Crystal; Symmetry; Method; Remark; Average ε_∞; n_∞ (orientational average)
MgZn3STe3; Pmm2; GGA-PBEsol; doubtful; 7.568; 2.751
CsTaOCl4; C2; r²SCAN; -; 3.183; 1.784